| formula | symmetry | functional | remark | hole mass (harmonic mean over directions) [m_e] |
|---|---|---|---|---|
| CsNa2BiSe4 | No. 121 | GGA-PBEsol | doubtful | 2.023 |